Simulation summary

DFT-r2SCAN run on lead cobalt tungstate (Pb2CoWO6) (C2/m) finished: density of states within about 0.2 eV of the Fermi energy = 0.337 states/eV per atom, spin polarization near the Fermi level = -100 %, maximum spin magnetic moment on a single atom = 2.705 μ_B
rev-vdW-DF2 run on WSn2Se4Te2 (P3m1) finished: density of states within about 0.2 eV of the Fermi energy = 0.409 states/eV per atom
DFT-r2SCAN run on ZrKCl3 (P6_3/mmc), on the lattice of KTiCl3 (remark: doubtful) finished: density of states within about 0.2 eV of the Fermi energy = 0.430 states/eV per atom
v2-sregTM run on C40 TaSi2 (P6422), +0.75% biaxial strain in the (0001) plane finished: density of states within about 0.2 eV of the Fermi energy = 0.340 states/eV per atom
optB88-vdW run on ZnRu2Ca2 (Immm) finished: density of states within about 0.2 eV of the Fermi energy = 0.390 states/eV per atom
r2SCAN-L run on Ca2MoO4 (I4/mmm), on the lattice of Sr2MoO4 finished: density of states within about 0.2 eV of the Fermi energy = 0.331 states/eV per atom
DFT-r2SCAN run on Ga6AuCa (P4/mmm), +3% biaxial strain in the (001) plane (remark: doubtful: the k-mesh, or the interpolation on it, may be too coarse) finished: density of states within about 0.2 eV of the Fermi energy = 0.300 states/eV per atom
AM05 run on CdCuZn2Se4 (I-42m), on the lattice of MgCuZn2Se4 finished: density of states within about 0.2 eV of the Fermi energy = 0.566 states/eV per atom